Calculated properties

Si(CH3)3(OC(CF3)(CHC(CF3)(O)))/Cu(111) by optB88-vdW//rev-vdW-DF2 (remark: the same calculation in rev-vdW-DF2 missed its lab check) -> adsorption energy E_ads (negative = bound) -1.01 eV, E_form relative to CH4, SiH4, H2O, HF and H2 gases 8.57 eV
In(acac)3 adsorbed on hydroxylated wurtzite ZnO(0001), with 5.6 bridging OH per nm², coverage 0.69 per nm², intact by HSE06-D3//r²SCAN+rVV10 (remark: not checked against measurements; partly dissociated, with a bond stretched by over 18%; the slab has an unscreened polarization field; a bond of the surface opens) -> adsorption energy (negative if bound) -2.32 eV
Ru(chd)(CO)3 adsorbed on Ru(0001) precovered with 3.8 NH per nm², 1.59 nm² cell, chd: 1,3-cyclohexadiene by r²SCAN+rVV10//rev-vdW-DF2 (remark: the same calculation in rev-vdW-DF2 missed its lab check on clean surfaces) -> adsorption energy E_ads (negative = bound) -3.79 eV, adsorption energy relative to that on the clean surface (positive = destabilized) 0.60 eV
CF adsorbate on a hydroxylated α-Al2O3(0001) surface with a bridging OH coverage of 15.3 per nm², adsorbed without dissociation, 0.73/nm² by rev-vdW-DF2//r²SCAN+rVV10 (remark: not checked against measurements) -> adsorption energy (negative if bound) -1.06 eV
(benzene)(1,3-cyclohexadiene)ruthenium adsorbed on W(110), with half a layer of O in threefold hollows (2×1), adsorbed without dissociation, 0.88/nm² by rev-vdW-DF2 (remark: not checked against measurements; at best metastable, as a reacted form is lower in r2SCAN+rVV10) -> adsorption energy (negative if bound) -0.74 eV
adsorbed H2O2 on a hydroxylated monoclinic HfO2(-111) slab with 2.3 terminal OH, 2.3 bridging OH and 2.3 H2O per square nanometre, adsorbed without dissociation, 0.76/nm² by HSE06-D3//r²SCAN+rVV10 (remark: not checked against measurements) -> adsorption energy (negative if bound) -1.31 eV
WF6 adsorbed at the bare TiN(111) surface terminated by Ti atoms, adsorbed without dissociation, 1.08/nm² by r²SCAN+rVV10 (remark: this method missed its lab check; partly dissociated, with a bond stretched by over 18%; the slab's magnetism is unchecked; the slab's magnetism is probably much exaggerated; at best metastable, as a reacted form is lower in r2SCAN+rVV10) -> adsorption energy (negative if bound) -3.17 eV
Ir(111) with adsorbed BCl3 and no other surface species or termination layer, adsorbed without dissociation, 0.98/nm² by vdW-DF2 (remark: the same calculation in r2SCAN+rVV10 missed its lab check; at best metastable, as a reacted form is lower in r2SCAN+rVV10) -> adsorption energy (negative if bound) -0.38 eV
Mo(110) with adsorbed HCHO and no other surface species or termination layer, adsorbed without dissociation, 0.89/nm² by vdW-DF2 (remark: the same calculation in r2SCAN+rVV10 missed its lab check) -> adsorption energy (negative if bound) -1.68 eV
HfI4 adsorbed on Si(100)-(2×1), with one Cl on each dimer atom, coverage 0.85 per nm², intact by rev-vdW-DF2//r²SCAN+rVV10 (remark: not checked against measurements; at best metastable, as a reacted form is lower in r2SCAN+rVV10) -> adsorption energy (negative if bound) -0.39 eV
CH4/Mo3Si(110) (Si-terminated) by r²SCAN+rVV10//rev-vdW-DF2 (remark: the same calculation in rev-vdW-DF2 missed its lab check) -> adsorption energy E_ads (negative = bound) -0.16 eV
atomic Cl adsorbed on α-cristobalite SiO2(101) with 4.9 Cl per nm², coverage 0.61 per nm² by RPBE-D3//r²SCAN+rVV10 (remark: not checked against measurements) -> adsorption energy (negative if bound) -0.30 eV, adsorption energy referenced to half a gas-phase Cl2 molecule 0.99 eV
trisilylamine adsorbed on Si0.5Ge0.5(100), with OH on each dimer's Si and H on its Ge, on alternate sides of the row, adsorbed without dissociation, 0.82/nm² by HSE06-D3//r²SCAN+rVV10 (remark: not checked against measurements; one random arrangement of the alloy) -> adsorption energy (negative if bound) -0.79 eV
HCl adsorbed on bare GaP(110), coverage 0.80 per nm², intact by rev-vdW-DF2//r²SCAN+rVV10 (remark: the same calculation in r2SCAN+rVV10 missed its lab check; at best metastable, as a reacted form is lower in r2SCAN+rVV10) -> adsorption energy (negative if bound) -0.29 eV
CoCp(CO)2 adsorbed on bare amorphous InGaZnO4, coverage 0.86 per nm², intact by rev-vdW-DF2//r²SCAN+rVV10 (remark: not checked against measurements; one small patch, and a learned potential made the glass; a bond of the surface opens) -> adsorption energy (negative if bound) -1.97 eV
SiH3Cl adsorbed on bare C54-TiSi2(001), coverage 0.64 per nm², intact by optB88-vdW (remark: not checked against measurements; the slab relaxes otherwise than in r2SCAN+rVV10; the thin slab distorts; the surface is metastable, as it has a lower form; at best metastable, as a reacted form is lower in r2SCAN+rVV10) -> adsorption energy (negative if bound) -1.18 eV
WCl5 adsorbed on bare monoclinic ZrO2(-111), coverage 0.75 per nm², intact by RPBE-D3//r²SCAN+rVV10 (remark: not checked against measurements; at best metastable, as a reacted form is lower in r2SCAN+rVV10) -> adsorption energy (negative if bound) -2.91 eV
CH3NCH2 adsorbed on the Co (0001) facet by RPBE//rev-vdW-DF2 (remark: the same calculation in rev-vdW-DF2 missed its lab check) -> adsorption energy E_ads (negative = bound) -0.33 eV, formation energy w.r.t. CH4(g) + NH3(g) + H2(g) 2.98 eV
adsorbed RuF4 on Al-terminated RuAl(100) carrying 4.7 pre-adsorbed I per nm², surface cell area 1.07 nm² by optB88-vdW//rev-vdW-DF2 (remark: the same calculation in rev-vdW-DF2 missed its lab check on clean surfaces) -> adsorption energy E_ads (negative = bound) -7.20 eV, adsorption energy relative to that on the clean surface (positive = destabilized) 1.42 eV
SiF4 adsorbed on the hydroxylated (110) surface of rutile SnO2 carrying 4.7 terminal and 4.7 bridging OH per nm², adsorbed without dissociation, 0.78/nm² by HSE06-D3//r²SCAN+rVV10 (remark: not checked against measurements; depends on the slab's thickness) -> adsorption energy (negative if bound) -0.49 eV
HCl adsorbed on zinc-blende ZnS(110), with one H2S for each top Zn, a third of them split into SH and H, adsorbed without dissociation, 0.82/nm² by HSE06-D3//r²SCAN+rVV10 (remark: not checked against measurements; the surface is metastable, as it has a lower form; at best metastable, as a reacted form is lower in r2SCAN+rVV10) -> adsorption energy (negative if bound) -0.47 eV
HNMe2 adsorbed on bare β-Mo2N(001), adsorbed without dissociation, 0.69/nm² by vdW-DF2 (remark: the same calculation in r2SCAN+rVV10 missed its lab check; the surface is metastable, as it has a lower form) -> adsorption energy (negative if bound) -1.23 eV
cyclic fragment cyclo[C(CH2CH3)(SiI3)CHCHCHCH] on Ru/Si-terminated RuSi(110) with CsCl-type structure by RPBE//rev-vdW-DF2 (remark: the same calculation in rev-vdW-DF2 missed its lab check) -> adsorption energy E_ads (negative = bound) 0.12 eV, formation energy (gas-phase reference states: CH4, SiH4, HI, H2) 6.69 eV
SnCl4 adsorbed on a free monolayer of MoS2, coverage 0.72 per nm², intact by HSE06-D3//r²SCAN+rVV10 (remark: not checked against measurements) -> adsorption energy (negative if bound) -0.70 eV